formula, space group, theory, conduction-band effective mass [m₀]
InPdTiLi, F-43m, r2SCAN, 1.67
ZnGe3O4, Pmm2, r2SCAN, 0.64
CuLi2P, F-43m, r2SCAN, 0.58
SnIrScMg, F-43m, LDA, 0.30
Na2Ge2O5, C2/m, BEEF-vdW, 0.35
SnAg2BeSe4, I-4, PBEsol, 0.06
InLi2RbBr5Cl, P1, PBEsol, 0.63
AgBa2LiP2, P-6m2, r2SCAN, 0.48